{"compound": "single He atom inserted into amorphous MoN", "system": "in one cell, at the highest saddle of the easiest endless path, with nearby atoms Mo 1.77, N 1.93, Mo 2.24 Å away", "method": "DFT-r2SCAN", "remark": "a learned potential made the glass; no mode is imaginary here, as the unstable one also moves the host", "lowest of the three He vibrational frequencies with host atoms fixed [cm⁻¹]": 148, "He local vibrational mode (LVM) frequency (middle of three, fixed host) [cm⁻¹]": 594, "ν_max of the three He modes (host fixed) [cm⁻¹]": 1149}